DFT results

compound	symmetry	method	resistivity times mean free path along worst axis [×10⁻¹⁶ Ω m²]
hexagonal HfPdCuAl	No. 187	r2SCAN	27.3
tetragonal La2NiRh3Sb4	No. 115	r2SCAN	26.9